PBE+D3(BJ) gives a two-dimensional crystal of HfPtS4 (P2/m, no. 10) (1-layer) a formation energy of -0.89 eV atom⁻¹.
r2SCAN meta-GGA predicts that the (110) surface of OsRuB4 (Pmm2) (9.7 Å film) has an E_surf of 2.17 J m⁻².